First-principles data

crystal, symmetry, theory, reflectance (450 nm) [%], reflectance (550 nm) [%], reflectance (633 nm) [%], reflectance (650 nm) [%]
Pr₄CuBr₅, #12, r2SCAN+rVV10, 20, 18, 17, 16
NbNi₉Ga₂, #123, r²SCAN, 60, 63, 65, 67